Computed values

## low-density amorphous structure of InGaZnO₄ at 5.53 grams per cubic centimetre, O atom (bonded to 1 In, 1 Ga and 1 Zn at 1.83 to 2.07 Å), quenched structure 8, no defects
HSE06 on r2SCAN geometries results
remark: such values missed their lab check; a learned potential made the glass
electric quadrupole coupling constant C_Q of the O-17 nucleus: 5.26 MHz

## amorphous In-Ga-Zn oxide (In:Ga:Zn = 2:2:1), O atom (bonded to 1 In and 2 Ga; 3.98 Å from the defect) at interstitial H (charge -1; as a hydroxyl; nearest metals Zn at 2.5 Å, Ga at 2.5 Å, In at 2.8 Å, Zn at 2.8 Å and In at 3.0 Å)
LAK on r2SCAN geometries results
remark: such values missed their lab check; a learned potential made the glass; metals trap two of the electrons, and in HSE06 such forms are almost never as stable as charge +1
electric quadrupole coupling constant C_Q of the O-17 nucleus: 4.49 MHz

## amorphous In-Ga-Zn oxide (In:Ga:Zn = 3:1:2), O atom (bonded to 2 In and 2 Zn; 2.57 Å from the defect) at an O vacancy holding one H (charge +1; as H on metal; the missing O was bonded to 3 In and 1 Zn; nearest metals Zn at 2.0 Å, In at 2.2 Å, In at 2.5 Å, In at 2.5 Å and In at 3.6 Å)
r²SCAN results
remark: such values missed their lab check; a learned potential made the glass
electric quadrupole coupling constant C_Q of the O-17 nucleus: -1.53 MHz
electric field gradient asymmetry parameter: 0.62

## a-In–Ga–Zn–O with cation ratio In:Ga:Zn = 2:1:1, O atom (bonded to 3 In; 2.84 Å from the defect) at interstitial H (charge -1; as H on metal; nearest metals Ga at 1.5 Å, In at 2.3 Å, In at 2.9 Å, In at 3.1 Å and In at 3.3 Å)
LAK on r2SCAN geometries results
remark: such values missed their lab check; a learned potential made the glass; usually not the lowest form at this charge; includes a lasting rearrangement of the glass
electric quadrupole coupling constant C_Q of the O-17 nucleus: 5.27 MHz

## amorphous In-Ga-O with In:Ga = 1:2, O atom (bonded to 3 In and 1 Ga at 2.11 to 2.31 Å), quenched structure 2, no defects
HSE06 on r2SCAN geometries results
remark: such values missed their lab check; a learned potential made the glass
electric quadrupole coupling constant C_Q of the O-17 nucleus: -2.37 MHz